{"compound": "K2NaGeOF5", "space_group": "#107", "method": "DFT-HSE06", "electron band mass [m_e]": 0.54}
{"compound": "scandium oxyfluoride (ScOF)", "space_group": "#59", "method": "rev-vdW-DF2", "remark": "doubtful", "electron band mass [m_e]": 1.83}
{"compound": "GaAl3B2N6", "space_group": "P3m1", "system": "at 10 GPa", "method": "DFT-PBEsol", "remark": "doubtful", "electron band mass [m_e]": 0.60}
{"compound": "C6H14F2N2O10Sn2", "space_group": "#2", "system": "under an applied pressure of 3 GPa", "method": "sX-LDA", "remark": "doubtful", "electron band mass [m_e]": 1.69}
{"compound": "Cs3TlF4", "space_group": "R3m", "method": "EV93", "electron band mass [m_e]": 0.68}
{"compound": "B2 calcium oxide", "method": "DFT-r2SCAN", "electron band mass [m_e]": 0.61, "experiment": "CaO (phase not stated): electron mass 0.68 m_e (700 to 800 K, polaron, Hall mobility)"}
{"compound": "BeAs2", "space_group": "#14", "system": "under an applied pressure of 5 GPa", "method": "GAM", "remark": "doubtful", "electron band mass [m_e]": 0.31}
{"compound": "MgPb4SSe4", "space_group": "#87", "system": "under biaxial strain of +0.5% in the (001) plane", "method": "DFT-r2SCAN", "electron band mass [m_e]": 0.22}
{"compound": "calcium scandate (CaSc2O4)", "space_group": "#62", "system": "+4.5% uniaxial deformation along [010], cell otherwise fixed", "method": "DFT-r2SCAN", "electron band mass [m_e]": 1.06}
{"compound": "Pb2Sn2MgTe5", "space_group": "R3m", "method": "r²SCAN-L", "electron band mass [m_e]": 0.16}
{"compound": "GaAl2P3", "space_group": "Cc", "method": "DFT-PBEsol", "remark": "doubtful", "electron band mass [m_e]": 0.33}
{"compound": "Pb3CdS2Se2", "space_group": "#160", "system": "under biaxial strain of -1.5% in the (11-20) plane", "method": "TASK", "electron band mass [m_e]": 0.27}
{"compound": "Sb2OS2", "space_group": "C2/m", "method": "r²SCAN+D3(BJ)", "electron band mass [m_e]": 0.39}
{"compound": "KRb3Li4Te4", "space_group": "#107", "system": "under biaxial strain of -0.5% in the (001) plane", "method": "DFT (LDA)", "electron band mass [m_e]": 0.23}
{"compound": "SrZrTeO6", "space_group": "#149", "method": "N12", "electron band mass [m_e]": 0.63}
{"compound": "MgRh2S4", "space_group": "Fd-3m", "method": "AM05", "electron band mass [m_e]": 0.38}